DFT (r2SCAN) gives the (201̄) facet of monoclinic Y-Ni compound Y₅Ni₂ [C2/c] (non-spin-polarized) a surface energy of 1.19 J/m².
DFT (r2SCAN) predicts that tetragonal NaRuO₂F₂ [I4̄2m] has a volume of 12.4 Å³ per atom.
DFT (r2SCAN) predicts that tetragonal copper zinc oxide CuZn₂O₃ [P4̄m2] has a density of 5.84 g/cm³, an energy above competing phases of 42 meV/atom and a cohesive energy of 3.87 eV/atom.
r²SCAN0 gives La3Sm2ErTh5O17 [R3m] a volume of 15.8 Å³ per atom.
DFT (r2SCAN) gives the (111) facet of cubic Sr-Co-Pd compound Sr₂CoPd₆ [Fm3̄m] a surface energy of 1.12 J/m².
DFT (r2SCAN) gives In6O8(O2) [P21/c] a density of 7.07 g/cm³, an energy above competing phases of 93 meV/atom and a cohesive energy of 4.32 eV/atom.
DFT (r2SCAN) predicts that tetragonal indium titanium nitride InTi₃N₃ [P4/mmm] (non-spin-polarized) has a volume of 13.0 Å³ per atom.
DFT (r2SCAN) gives the (201̄) facet of monoclinic scandium platinum silicide Sc₄PtSi₄ [C2/m] a work function of 3.00 eV.
DFT (r2SCAN) predicts that tetragonal Cr-Pd-Ga compound Cr₆PdGa₄ [I4/mmm] has a formation energy of -0.16 eV per atom.
DFT (r2SCAN) predicts that Li2B3ON3 [Pmm2] has a density of 3.04 g/cm³, an energy above competing phases of 400 meV/atom and a cohesive energy of 5.51 eV/atom.
DFT (r2SCAN) gives monoclinic zinc tungsten oxide Zn₃WO₆ [C2] a formation energy of -1.89 eV per atom.
DFT (r2SCAN) gives YScO2(O2) [P-1] a density of 4.70 g/cm³, an energy above competing phases of 58 meV/atom and a cohesive energy of 6.42 eV/atom.